DFT results

Mg₂Rh₉Zn [P4/mmm, no. 123] by DFT (PBEsol) → density of states within about 0.4 eV of the Fermi energy 1.132 states/eV per atom
Ta₂NbMo₉ [Immm, no. 71] by r2SCAN meta-GGA → enthalpy of formation -0.1 eV atom⁻¹
ordered Mg₀.₄Hg₀.₂Zn₀.₄Se [I4̄m2, no. 119] by DFT (PBEsol) → elastic stiffness coefficient c13 47.00 GPa, elastic stiffness coefficient c33 71.04 GPa, elastic stiffness coefficient c44 26.01 GPa, ν (Hill average) 0.345, longitudinal wave velocity of the polycrystalline aggregate 3.941 km/s, S-wave velocity of the polycrystalline material 1.919 km/s
MnPt₂Al [P4/mmm, no. 123] by DFT-LDA (remark: not the ground state; doubtful: it includes the strain energy of another functional's geometry) → enthalpy of formation -0.6 eV atom⁻¹
Ti₄Rh₂Pt₂CuAg₃Al₄ [I4̄2m, no. 121] by HISS+SOC (remark: doubtful: it includes the strain energy of another functional's geometry) → formation energy referenced to the P4̄m2 phases of Ti₂RhPtCu₂Al₂ and Ti₂RhPtAg₂Al₂ 4.126 meV atom⁻¹
yttrium niobate (010) [P2/c, no. 13], t_film = 5.4 Å by BEEF-vdW → E_vac − E_CBM 3.3 eV
ordered Mg₀.₆Zn₀.₄S₀.₂Se₀.₈ [C2, no. 5] by PBEsol+D3(BJ) (remark: doubtful: it includes the strain energy of another functional's geometry) → enthalpy of formation -1.0 eV atom⁻¹
NbFeGe [Pnma] by HSE03 → calculated energy gap 0.0 eV
Ag2CdSiSe4 [I-42m], Zn substituting for Cd, 1 in 4 by HSE06 hybrid DFT → calculated largest eigenvalue gap in the neighborhood of the Fermi level 1.339 eV, calculated HOMO-LUMO gap 1.339 eV
Ba₂SrMg (110) [P4mm, no. 99], t_film = 12.0 Å by HSE06 hybrid DFT → workfunction 2.5 eV
HfCu2 [P6/mmm], (10-11) surface, 20.1 Å film by r2SCAN meta-GGA → workfunction 4.2 eV
Co₂ZnSn₄ (101̄1) [R3̄m, no. 166], t_film = 7.2 Å by r2SCAN meta-GGA → ⟨dNN⟩ 2.537 Å, film thickness measured between the outermost atomic centers 5.955 Å, closest atom–atom distance 2.425 Å